Formula	Symmetry	Case	Method	Remark	Result
TaCo2Sb2	P-3m1	-	r²SCAN	without LO-TO splitting	top zone-centre optical mode 250 cm^-1
ordered BeSe0.4Te0.6	I-4m2	at 6 GPa	PET-OMat-S (machine-learned potential)	-	mean phonon thermal conductivity κph at a temperature of 300 K 46.55 W/mK; κph(300 K) perpendicular to the c axis 54.55 W/mK; average κL at room temperature (isotopically pure) 64.18 W/mK
rock-salt InTe	-	-2.4% biaxial strain in the (111) plane	r²SCAN	without LO-TO splitting	top zone-centre optical mode 90 cm^-1
Ti3N4	C2/m	-	MS2	doubtful: it includes the strain energy of another functional's geometry	formation energy per atom -1.5 eV atom⁻¹